r²SCAN gives Ca₂Pd₃CuGe₄ in P-4m2 an optical reflectivity R at 450 nm of 47 %, an optical reflectivity R at 550 nm of 66 %, an optical reflectivity R at 633 nm of 73 % and an optical reflectivity R at 650 nm of 73 %.
r²SCAN gives Y₂Cu₂Al in Immm an optical reflectivity R at 450 nm of 47 %, an optical reflectivity R at 550 nm of 65 %, an optical reflectivity R at 633 nm of 69 % and an optical reflectivity R at 650 nm of 69 %.
r²SCAN gives Ba₂Pd₃Sn₄Bi in P-4m2 an optical reflectivity R at 450 nm of 46 %, an optical reflectivity R at 550 nm of 52 %, an optical reflectivity R at 633 nm of 55 % and an optical reflectivity R at 650 nm of 56 %.
r²SCAN gives Pd₆CuGa in P4/mmm an optical reflectivity R at 450 nm of 57 %, an optical reflectivity R at 550 nm of 65 %, an optical reflectivity R at 633 nm of 67 % and an optical reflectivity R at 650 nm of 67 %.